With PET-OMAD-S (machine-learned potential), we obtain for tetragonal Ti₇Mo (space group No. 123) an average volume per atom of 16.2 Å³/atom.

Calculations on triclinic LiHg₂TlTe₄ (space group No. 1) with PET-OMAD-S (machine-learned potential) yield an isotropic aggregate V_S of 1.231 km s⁻¹ and a Debye characteristic temperature from elastic data of 127.2 K.

With SCAN+rVV10, we obtain for In2Al5As6Sb (space group R3m) (remark: doubtful: it includes the strain energy of another functional's geometry) an E_f of -0.41 eV atom⁻¹.

With WC, we obtain for cubic MnCu₂Ga (space group No. 225) (started as Fm-3m) a calculated E_g of 0.00 eV.

Calculations on triclinic Hf₄CN₂ (space group No. 2) with optPBE-vdW yield an electronic DOS in a window of about ±0.4 eV centered on the Fermi energy of 0.293 states/eV per atom.

Calculations on monoclinic Sn₇Si₂C₃ (space group No. 8) with r²SCAN yield an average volume per atom of 22.3 Å³/atom.

With r²SCAN, we obtain for La9Co2NiBi3 (space group P-3m1) an a-axis length of 7.562 Å, a c-axis lattice parameter of 9.276 Å, a ρ_calc of 7.424 g/cm³, a mean nearest-neighbor separation of 2.881 Å, a smallest first-neighbour distance of cobalt of 2.649 Å and a maximum first-shell bond length around cobalt of 2.665 Å.

Calculations on trigonal PtTl₂F₆ (space group No. 164) (-1.5% uniaxial strain along [1-100]) with r²SCAN yield an average volume per atom of 16.1 Å³/atom.

With HSE, we obtain for Pd6TeSe7 (space group Cm) (remark: doubtful: it includes the strain energy of another functional's geometry) an E_f of -0.30 eV atom⁻¹.

With GGA-PBEsol, we obtain for tetragonal Co₃Ni₄ (space group No. 139) an E_f of -0.01 eV atom⁻¹.

With r²SCAN, we obtain for hexagonal UCoAl (space group No. 189) (+2.25% biaxial strain in the (0001) plane, other dimensions held) (remark: doubtful) an electronic DOS in a window of about ±0.2 eV centered on the Fermi energy of 0.780 states/eV per atom and a spin polarisation near the Fermi level of 10.17 %.

With rev-vdW-DF2, we obtain for orthorhombic GaAlSe₃ (space group No. 36) (+1.2% biaxial strain in the (010) plane) a calculated E_g of 1.39 eV.

Calculations on monoclinic SnPt₂MoSe₈ (space group No. 10) with r2SCAN+rVV10 yield an a-axis length of 6.504 Å, a lattice constant b of 3.682 Å, a c-axis lattice parameter of 11.36 Å, a ρ_calc of 7.551 g/cm³, a mean nearest-neighbor separation of 2.541 Å and a lattice angle β of the conventional cell of 91.12 degrees.

With rVV10, we obtain for NbCo2Fe (space group P4/mmm) (remark: not the ground state) a net magnetization of 1.32 μB/atom.

Calculations on V7Ge (space group Pm-3) with PET-OMat-S (machine-learned potential) yield an average volume per atom of 13.5 Å³/atom.

Calculations on InSbSeTe2 (space group R3m) (at 8 GPa) with rev-vdW-DF2 yield an optical reflectance for 589 nm light of 65.83 %, a n(589 nm) of 4.452, an imaginary refractive index (589 nm) of 4.732, a n(193 nm) of 1.370 and an imaginary refractive index (193 nm) of 1.885.

Calculations on tetragonal Mn₃Si₄ (space group No. 139) (spins alternating (110) planes) with r²SCAN yield an electronic DOS in a window of about ±0.4 eV centered on the Fermi energy of 0.454 states/eV per atom.

Calculations on triclinic BeAg₂SiS₄ (space group No. 1) with MS1 (remark: doubtful: it includes the strain energy of another functional's geometry) yield a total-energy difference E − E(ordered I-4) of 36.94 meV atom⁻¹.

Calculations on trigonal Ca₂PbO₃ (space group No. 164) with LDA yield an E_f of -2.80 eV atom⁻¹.

With HSE06+D3(BJ), we obtain for GeSn3S6Te2 (space group P3m1) a calculated E_g of 0.00 eV.

With r2SCAN+D3(BJ), we obtain for hexagonal Ti₂Se₃Te (space group No. 187) (+1.2% uniaxial strain along [0001]) an electronic DOS in a window of about ±0.4 eV centered on the Fermi energy of 0.541 states/eV per atom, an E_strained − E_unstrained of 0.210 meV atom⁻¹ and an applied uniaxial stress (σ > 0 for tension) of 0.381 GPa.

Calculations on Hg3Be5S7Se (space group P3m1) with CAM-B3LYP yield a calculated E_g of 4.09 eV.

With GLLB-SC, we obtain for rhombohedral RbYO₂ (space group No. 166) a calculated E_g of 7.33 eV.

Calculations on Ca3LaRh4Sn8 (space group Cm) (at 1 GPa) with HSE yield a calculated E_g of 0.00 eV.